monoclinic Pd<sub>3</sub>Ti<sub>5</sub>Si<sub>8</sub> (#6) / DFT (PBEsol) / unit-cell edge length a: 6.333 angstrom / b lattice parameter: 3.722 angstrom / unit cell dimension c: 9.816 angstrom / mass density: 5.636 g cm⁻³ / average nearest-neighbor distance ⟨d<sub>NN</sub>⟩: 2.459 angstrom / β (conventional cell): 94.09 °
hexagonal niobium(IV) sulfide (#186), atomically thin sheet, 2 layers / PBE+D3(BJ) / cleavage energy E<sub>cl</sub>: 0.59 J m⁻²